DFT results

| formula | space group | system | theory | remark | result |
|---|---|---|---|---|---|
| GeSe₂ (amorphous) | - | reaction Se-Se + HCl → Se-Cl + H-Se of one molecule with one Se-Se bond, at one 2.35 Å bond picked as typical, with the attacked Se bonded to 1 Se and 1 Ge, and the leaving Se to 1 Se and 1 Ge at an angle of 99° to the bond, with the molecule beside it, before it reacts | r2SCAN+rVV10 | a learned potential made the glass | distance from the attacked Se to the leaving Se 2.35 Å; distance from the attacked Se to the molecule's Cl 5.83 Å; distance from the molecule's Cl to the transferred H 1.32 Å; distance from the leaving Se to the transferred H 6.69 Å |
| interstitial Mo inside the layer in free-standing monolayer MoSi2N4 | - | - | DFT-HSE06 | such values missed their lab check | transition level above valence band (+2/+1) -0.16 eV; transition level below conduction band (+2/+1) 2.45 eV; transition level relative to the vacuum level (+2/+1) -5.96 eV |
| aqueous cleavage of the Si-Ge bond of Si(OH)-Ge at a corner of a ten-atom cage cut from silicon and capped with H, as on a (111) face, with Si elsewhere (a cluster model of SiGe) by OH⁻ | - | 1 M etchant, 3 more waters treated explicitly, associative channel, distinct from the lowest-lying path found | ωB97M-V/SMD//B3LYP-D4 | this method missed its lab check; ωB97M-V's barriers for Ge and SiGe are far above those from measured etch rates | Gibbs energy barrier at 25 °C (largest rise from the reactants or any minimum reached first) 59.6 kJ/mol |
| [Zr(C₅H₈NO₄)(OH)₃(H₂O)](aq) | - | distorted octahedral, singlet, ligand bound by 2 carboxyl O, protonated at amine N; ligand, in any protonation state: L-glutamate | B3LYP-D4/C-PCM with no outer waters | - | O-H bond length of the most positive H 0.970 Å; zero-point energy 535.1 kJ/mol; coordination number of Zr 6 |
| clean monoclinic HfO₂(1̄11) slab | - | C atom (bonded to 3 H and N; C-N 1.46 Å) of intact adsorbed Zr(NMe2)4, surface coverage 0.76 nm⁻² | PBEsol ΔSCF on r2SCAN+rVV10 geometries | not checked against measurements | core-level C 1s binding-energy shift (relative to C bonded to 3 H and N in gaseous Zr(NMe2)4, a mean over 8 such atoms) -0.09 eV |
| monoclinic zirconium dioxide | P2₁/c | Y incorporated on the Zr sublattice, charge +1, spin 1, about C1 symmetry, nucleus: O with 3 Zr at 2.07 to 2.14 Å, 5.01 Å from the atom with the most spin | r2SCAN on HSE06 geometries | a lower, rearranged state exists; in a test radical the isotropic part was over 25% off the all-electron value | isotropic ¹⁷O hyperfine coupling a -3.65 MHz; axial ¹⁷O hyperfine coupling b (A∥ = a + 2b) -3.27 MHz |
| [Hg(NO₃)(OH)(H₂O)₂](aq) | - | distorted seesaw, singlet, ligand bound by 1 O; ligand, in any protonation state: nitrate | ωB97M-V/SMD//B3LYP-D4 with no outer waters | - | Wiberg bond order from Hg to the ligand's O 0.26; Wiberg bond order from Hg to hydroxide 0.49; Wiberg bond order from Hg to water 0.04 |
| SiH3(NMe2) adsorbed on bare WC(0001), ending in W | - | coverage 1.14 per nm², intact | rev-vdW-DF2 | the same calculation in r2SCAN+rVV10 missed its lab check | adsorption energy (negative if bound) -3.38 eV |
| interstitially incorporated F close to where the SiO₂ film meets the Si(001) substrate in model 2 | - | d = 1.3 Å into Si from interface 1, 2-fold Si coordination for q = +1, 1-fold for q = -1 | DFT-r2SCAN | one site in one model; a metastable level in HSE06; includes a wider rearrangement of the stack; its rebonding leaves an atom further out short of a bond; the defect moves or rebonds away from this site; its depth differs with its charge; the same calculation in HSE06 missed its lab check | transition level above valence band of Si (0/-1) 0.16 eV |
| surface reaction CH₃OH_ads → CH₂OH_ads + H_ads on Mo(110) with 2.9 × 10¹⁴ cm⁻² of preadsorbed (CH₃)₃CN | - | slab area 1.75 × 10⁻¹⁴ cm² per cell | rev-vdW-DF2 | this method missed its lab check on clean surfaces' barriers; the clean surface's cell may differ in width | energy of the transition state less that on the clean surface, both relative to the gas 0.48 eV |
| 4H-silicon carbide | - | H in an interstitial position complexed with vanadium incorporated on the Si sublattice, at a cubic (k) Si lattice site, total spin moment 1 μB in the +1 charge state and 2 μB in the 0 charge state | DFT-HSE06 | - | transition level above valence band (+1/0) 1.25 eV; transition level below conduction band (+1/0) 1.89 eV |
| reaction SiHCl3* → SiCl3* + H* on Si-terminated PtSi(011) (axes b < a < c) precovered with 3.8 CH2CHCH2 per nm² | - | slab area 1.58 × 10⁻¹⁴ cm² per cell | harmonic transition-state theory on rev-vdW-DF2 | this method missed its lab check on clean surfaces' barriers; the barrier may be too high, as the path starts above the reactants' lowest state; may be too fast, as any rise to the separated fragments isn't counted | log10 of the forward rate constant in s⁻¹ (200 °C) 2.5; log10 of the forward rate constant in s⁻¹ (300 °C) 4.2; log10 of the forward rate constant in s⁻¹ (400 °C) 5.4; log10 of the reaction probability per collision from the gas (300 °C, if the layer doesn't block it) -8.5 |
| the reactant complex of the gas-phase protolysis Ta(CH3O)I4 + CH3OH → Ta(CH3O)2I3 + HI | - | singlet | ωB97M-V//ωB97X-D3(BJ) | not checked against measurements | enthalpy at 298 K relative to the separated reactants -91.8 kJ/mol |
| bond scission SiHCl₃* → SiCl₃* + H* on Ru/Si-terminated CsCl-structure RuSi(110) bearing 6.2 coadsorbed CO per nm² | - | slab area 0.97 × 10⁻¹⁴ cm² per cell | harmonic transition-state theory on RPBE//rev-vdW-DF2 | DFT didn't follow the whole path; may be too fast, as any rise to the separated fragments isn't counted; the reactant is unbound in this method, so this means little | log10 of the forward rate constant in s⁻¹ (200 °C) 3.4; log10 of the forward rate constant in s⁻¹ (300 °C) 4.9; log10 of the forward rate constant in s⁻¹ (400 °C) 5.9 |
| Al(CH₃)₂Cl₂ on Al/Cu-terminated θ-CuAl₂(101) | - | - | optB88-vdW//rev-vdW-DF2 | the same calculation in rev-vdW-DF2 missed its lab check | formation energy (against Al(s), CH4(g), HCl(g) and H2(g)) -2.67 eV |
| clean Ta(110) | - | ordered monolayer of the phosphonic acid C12H24F3O3P (R-PO(OH)2 → RPO3H* + ½ H2, R = 12,12,12-trifluorododecyl), Γ = 3.72 molecules nm⁻², 2/cell | optB88-vdW on rev-vdW-DF2 geometries | not checked against measurements; noisy by about 0.05 eV | work function of the uncoated surface 4.98 eV |
| a-InGaO (In:Ga = 1:2) | - | O atom (bonded to 3 Ga; 2.62 Å from the defect) at interstitial H (charge -1; as a hydroxyl; nearest metals Ga at 2.4 Å, Ga at 2.6 Å, In at 2.6 Å, Ga at 2.7 Å and In at 3.0 Å) | DFT-r2SCAN | not checked against measurements; a learned potential made the glass; metals trap two of the electrons, and in HSE06 such forms are almost never as stable as charge +1; without the cell's charged background, about 0.2 eV higher per unit of positive charge; with the core hole its sign may differ | initial-state O 1s binding-energy shift (relative to its element's mean in the defect-free film) 0.56 eV; initial-state O 1s binding-energy shift (relative to the same atom without the defect) 0.13 eV |
| fluorinated α-Al2O3(0001), with 10.2 F per nm² | - | reaction Al(N2H4)* + 3 F* → Al vacancy + AlF3(N2H4)(g) at a top Al atom (originally bonded to 3 F and 3 O), in a rebuilt form of the surface, 1.37 nm² cell | r2SCAN+rVV10 | not checked against measurements; the surface has many rebuilt forms, and lower ones may exist | desorption energy of the etch product 5.60 eV |
| bare zinc-blende ZnS(110) | - | etch step CH2F2(g) → CH2F (on 1 S) + F (on 1 Zn) (CH2F2 breaking its C-F bond), 1.22 nm² cell | ωB97M-V//r2SCAN+rVV10 | not checked against measurements | activation barrier (from the adsorbed state) 1.56 eV; transition-state energy (relative to the separated reactants) 1.15 eV; reverse barrier 1.02 eV; overall barrier (largest rise from any state to a later one) 1.56 eV |
| rutile SnO₂, clean (110) surface | - | ordered monolayer of the phosphonic acid C12H27O3P (R-PO(OH)2 → RPO3H* + H*, R = dodecyl, H* on a surface anion), Γ = 3.11 molecules nm⁻², 2/cell | BEEF-vdW on rev-vdW-DF2 geometries | not checked against measurements; sensitive to the slab's thickness; a proton has passed between the heads, so the equation gives their average form | reaction energy per molecule (from the uncoated surface and the gas, negative if favourable) -3.48 eV |
| bare Co(0001) | - | C atom (bonded to 2 H, C and S) of intact adsorbed BuSH, coverage 1.19 per nm² | RPBE ΔSCF on r2SCAN+rVV10 geometries | not checked against measurements; at best metastable, as a reacted form is lower | core-level C 1s binding-energy shift (relative to C bonded to 2 H, C and S in gaseous BuSH, after adding the adsorbate-free surface's work function) -1.41 eV |
| heavily manganese-doped 3C-SiC (F-43m, doping concentration 1.5×10²¹ cm⁻³, 3.12% C-site substitution) | - | neutral dopant superlattice, lattice fixed at the undoped r2SCAN value, Cs site, without SOC | HSE06 on r2SCAN geometries | not checked against measurements; another form is close in energy, and other methods may prefer it | calculated mean energy of the lowest minority-spin Mn d level in the gap (above the valence band edge) 0.51 eV; calculated bottom of the lowest minority-spin Mn d level in the gap (above the valence band edge) 0.30 eV; calculated top of the lowest minority-spin Mn d level in the gap (above the valence band edge) 0.690 eV; filling of the lowest minority-spin Mn d level in the gap 100 %; share on Mn of the lowest minority-spin Mn d level in the gap 50 % |
| NiAl (nickel monoaluminide) | Pm3̄m | La solute, element-rich limits at μi = μi(pure element) or where a vacancy formation energy reaches zero, other compounds neglected | RPBE on r2SCAN geometries | the same calculation in r2SCAN missed its lab check; may not be converged with the cell's size; this route is in doubt | equilibrium activation energy of diffusion by Ni vacancies, from its most stable site (Ni-rich) 5.38 eV; equilibrium activation energy of diffusion by Ni vacancies, from its most stable site (Al-rich) 2.26 eV |
| CH adsorbed on the η2-phase CuAl (001) surface, Al/Cu-terminated, in the b < c < a cell setting | - | slab area 1.23 × 10⁻¹⁴ cm² per cell | r2SCAN+rVV10//rev-vdW-DF2 | not checked against measurements; the surface itself rearranges; at best metastable in rev-vdW-DF2; lies above a mixture of thinner and denser layers in rev-vdW-DF2 | mean formation energy per adsorbate (10.6 per nm², against CH4(g) and H2(g)) 2.02 eV |